Computed values

Within HSE06 on r²SCAN geometries, a Zn atom (bonded to 4 O; 2.41 Å from the defect) at interstitial H (charge -1; as H on metal; nearest metals In at 2.0 Å, In at 2.0 Å, Zn at 2.4 Å, Zn at 2.9 Å and In at 3.1 Å) in underdense amorphous InGaZnO₄ of density 5.53 g/cm³ (remark: such values missed their lab check; a learned potential made the glass; usually not the lowest form at this charge) is found to have a ⁶⁷Zn quadrupolar coupling constant C_Q of 22.8 MHz.